First-principles data

| crystal | symmetry | case | theory | remark | result |
|---|---|---|---|---|---|
| Ni3Si | Pm-3m | Br trapped at a vacancy of Si | r2SCAN+rVV10 on rescaled r2SCAN geometries | not checked against measurements; the small cell strains the interstitial, raising its energy | base-10 logarithm of the number of vacancies per host atom needed to bind half of the bromine atoms at 100 °C -92.3; base-10 logarithm of the number of vacancies per host atom needed to bind half of the bromine atoms at 400 °C -50.8; base-10 logarithm of the number of vacancies per host atom needed to bind half of the bromine atoms at 800 °C -31.6 |
| RuH$_{2}$F$_{3}$ + SiH$_{4}$ → RuH$_{3}$F$_{2}$ + SiH$_{3}$F (gas-phase ligand exchange) | - | - | ωB97M-V//ωB97X-D3(BJ) | not checked against measurements; a species has a lower, rearranged form; a species is a high-lying doublet, not what would really form | ΔH$_{rxn}$ at 298 K -262.5 kJ/mol; ΔG$_{rxn}$ (100 °C, 1 bar) -269.6 kJ/mol; ΔG$_{rxn}$ (200 °C, 1 bar) -271.7 kJ/mol; ΔG$_{rxn}$ (300 °C, 1 bar) -273.9 kJ/mol; ΔG$_{rxn}$ (400 °C, 1 bar) -276.2 kJ/mol |
| Ge | - | boron-phosphorus pair (B$_{Ge}$–P$_{Ge}$), at the measured lattice, charge 0, C3v symmetry, local vibrational mode: the highest of 4, 2-fold degenerate | PBEsol | - | harmonic vibrational frequency (64-site supercell, single k-point) 527 cm-1 |
| hydroxylated monoclinic HfO$_{2}$ (-111) facet with 2.3 terminal OH and 2.3 μ-OH groups per nm² | - | surface Hf atom (bonded to 6 O, and to N of the adsorbate; 1.4 Å below the adsorbate-free surface's top heavy atom; one of 2 alike) beside reacted W(NtBu)2(NMe2)2 (turned into C12H31N4OW (with OH from the slab, on Hf and O)), coverage 0.57 per nm² | r2SCAN ΔSCF on r2SCAN+rVV10 geometries | its lab check passed, but had no case like this; other products may be lower; less sure for a transition metal in a compound | ΔBE(Hf 4f7/2) vs. the substrate peak 0.05 eV; Hf 4f7/2 core-level shift excluding final-state screening, relative to the same line of the substrate 0.11 eV; Hf 4f7/2 final-state shift vs. the substrate line -0.06 eV |